Computed values

Compound & Space group & System & Method & Result \\
\hline
scheelite-type lead tungstate & I4$_1$/a & (112)-oriented surface & r2SCAN+U & γ$_{surf}$ 0.39 J/m2 \\
Zr2CoCuSn2 & P-4m2 & - & r2SCAN & calculated density 7.75 g cm⁻³; decomposition energy (negative if stable) -79 meV atom⁻¹; E$_{coh}$ per atom 4.95 eV atom⁻¹ \\
K$_5$InSe$_4$ & P2$_1$/c & (20$\bar{1}$)-oriented surface & r2SCAN+rVV10 & γ$_{surf}$ 0.33 J/m2 \\
Hf$_3$Al$_3$C$_5$ & R3m & - & r2SCAN & K$_0$ 210 GPa \\
Zr6RuOs2 & I4/mcm & (110) surface & r2SCAN & work function 3.23 eV \\
Lu$_4$GeMo$_3$O$_{14}$ & R3 & - & r2SCAN+U & K$_0$ 184 GPa \\
tetragonal thallium indium diselenide & - & - & r2SCAN+rVV10, an upper bound & polar well depth 0.0 meV atom⁻¹; energy barrier for polarization reversal 0.0 meV atom⁻¹ \\
NaLiBeF$_4$ & I$\bar{4}$ & - & r2SCAN & E$_{form}$ -3.26 eV atom⁻¹ \\
CsGe$_2$I$_6$ & Fm$\bar{3}$m & - & r2SCAN & K$_0$ 20 GPa \\
GaAlS3 & Cm & (110) surface & r2SCAN+rVV10 & γ$_{surf}$ 0.66 J/m2 \\
Cs$_3$TlHf$_2$O$_6$ & Ama2 & - & r2SCAN & K$_0$ 35 GPa \\
RuRh3Be16Al4 & R3m & - & r2SCAN & ρ(300 K) for 8 nm × 8 nm wire from r2SCAN 61.2 μΩ-cm \\